{"compound": "Mn2NiO4", "space_group": "Imma", "system": "neutral O vacancy (next to 2 Mn and 2 Ni), 28-site supercell", "method": "DFT-PBEsol", "net spin moment of the cell [μB]": 0.001, "largest spin moment on one atom [μB]": 4.133}
{"compound": "NaLaOsH6", "space_group": "F-43m", "system": "Ba substituting for Na, 1 in 8", "method": "r2SCAN+D3(BJ)", "remark": "doubtful", "net spin moment of the cell [μB]": 0.001, "largest spin moment on one atom [μB]": 0.000}
{"compound": "GeSi2", "space_group": "P2/m", "system": "neutral Si vacancy (next to 2 Ge and 2 Si), 48-atom cell", "method": "DFT-r2SCAN", "remark": "doubtful: the moment doesn't fit the electron count, so bands are partly filled on this k-mesh", "net spin moment of the cell [μB]": 0.667, "largest spin moment on one atom [μB]": 0.231}
{"compound": "LiBr", "space_group": "P42/mnm", "system": "Te substituting for Br, 1 in 16", "method": "PBEsol+D3(BJ)", "net spin moment of the cell [μB]": 1, "largest spin moment on one atom [μB]": 0.792}
{"compound": "Co2Ge3O8", "space_group": "C2/m", "system": "Ge-site Al (site 2 of 2), 1 in every 6 substituted", "method": "r2SCAN+rVV10", "net spin moment of the cell [μB]": 13}
{"compound": "ScInGaN3", "space_group": "P3m1", "system": "Zr substituting for Sc (site 2 of 2), 1 in 6", "method": "DFT-HSE06", "remark": "doubtful", "net spin moment of the cell [μB]": 0.500, "largest spin moment on one atom [μB]": 0.106}
{"compound": "Sc2Ga3AlN6", "space_group": "P2/m", "system": "neutral Ga vacancy (site 2 of 2), 24-atom cell", "method": "DFT-r2SCAN", "net spin moment of the cell [μB]": 2.917, "largest spin moment on one atom [μB]": 0.321}
{"compound": "Zn3HgCd2S6", "space_group": "P3m1", "system": "neutral Cd vacancy (site 1 of 2), 36-site supercell", "method": "DFT-PBEsol", "remark": "doubtful: the moment doesn't fit the electron count, so bands are partly filled on this k-mesh", "net spin moment of the cell [μB]": 1.108, "largest spin moment on one atom [μB]": 0.165}